## BeSO4 (space group R-3), scheme: MBD-FI, parts: layers
HSE06+MBD-FI (on r2SCAN+rVV10's structures) results
interlayer binding energy (HSE06+MBD-FI): 10.7 meV/Å^2

## La2CoAlO6 (space group R-3), (01-18) surface plane, no spin
r2SCAN results
surface formation energy: 1.76 J m⁻²

## ScCo (space group Pm-3m), (221) surface
r2SCAN results
surface formation energy: 2.06 J m⁻²

## RbBiSe2 (space group P6_3/mmc), (10-13) surface plane
r2SCAN+rVV10 results
remark: about 0.7 eV more on a face of like energy
semilocal ionisation potential IP = E_vac − EV: 4.55 eV
semilocal EA: 3.16 eV

## RbKBa4SbAsO2 (space group Pmma)
HSE06 results
calculated Eg: 0.96 eV

## LuHgHf2N2 (space group P63/mmc), (10-12) surface
r2SCAN results
surface formation energy: 1.77 J m⁻²

## KNi4O8 (space group R-3m)
r2SCAN+U results
average volume per atom: 13.6 Å³/atom

## CaF2 (space group P4_2/mnm), (210) surface plane
r2SCAN results
surface formation energy: 0.64 J m⁻²
experimental value: CaF2 (phase not stated): surface energy = 0.45 J/m² (78 K)

## Pt4Ge (space group I4/m), (231) surface plane
r2SCAN results
remark: perhaps lowered by a distortion
surface formation energy: 1.14 J m⁻²

## CdZnAs4 (space group P2_1/c), (100) surface plane
r2SCAN results
surface formation energy: 0.36 J m⁻²

## β-ZnP2O6
r2SCAN results
magnetic moment per atom: 0.00 μ_B/atom

## HfIr3 (space group P6_3/mmc)
r2SCAN results
square root of the Fermi-surface average of v_F²: 4.29 10⁵ m/s
plasma frequency along the a axis: 4.57 eV
plasma frequency along the b axis: 4.57 eV
ωp,c: 4.87 eV